DFT results

r²SCAN+rVV10 gives an inhibitor layer of methoxytrimethylsilane (bound by SiMe3(OMe) + H* → SiC3H9* + CH4O) on amorphous SiO₂ with 4.1 OH/nm² (0.7 molecules per nm² in a 1.45 nm² surface cell) (remark: one patch of a glass that a learned potential made; the slab has a lower form; this layer may not form) a van der Waals footprint of the molecules as a fraction of the surface area of 0.20, a maximum gap diameter, d_max of 10.2 Å and a ⟨z_top⟩ of the adsorbed molecules relative to the surface of 2.7 Å. r²SCAN+rVV10 gives an inhibitor layer of trichloro(propyl)silane (bound by Si(nPr)Cl3 + H* → SiC3H7Cl2* + HCl) on amorphous Si₃N₄ with surface densities of 4.3 NH₂ and 4.3 NH per nm² (0.9 molecules per nm² in a 1.16 nm² surface cell) (remark: one patch of a glass that a learned potential made; sensitive to the site; the slab has a lower form) a van der Waals footprint of the molecules as a fraction of the surface area of 0.37, a maximum gap diameter, d_max of 6.7 Å and a ⟨z_top⟩ of the adsorbed molecules relative to the surface of 3.8 Å.